Computed values

m-zirconia, Si at the Zr position next to Si at the Zr position, charge +1, C1 symmetry / r²SCAN / mean distance from Si to 4 O neighbours for the defect's Si with the shorter distance to its nearest O, 72-site cell, one k-point 1.650 Å / mean distance from Si to 3 O neighbours for the defect's Si with the longer distance to its nearest O, 72-site cell, one k-point 1.791 Å / total magnetic moment (spin contribution) 1 μ_B